Compound & Case & Method & Remark & Quadrupole coupling C_Q of ²H [MHz] & Field-gradient asymmetry η \\
\hline
low-density a-InGaZnO$_{4}$ (ρ = 5.24 g/cm³) & H atom (of a hydroxyl; nearest O at 0.968 and 2.22 Å; its O has Ga at 1.94 Å (which has 5 O), In at 2.31 Å (6 O)) at interstitial H (charge +1; as a hydroxyl; nearest metals Ga at 2.4 Å, Ga at 2.6 Å, In at 2.8 Å, In at 3.1 Å and Zn at 3.3 Å) & LAK on r2SCAN geometries & such values missed their lab check, which had only other elements; a learned potential made the glass; includes a lasting rearrangement of the glass & 0.295 & 0.06 \\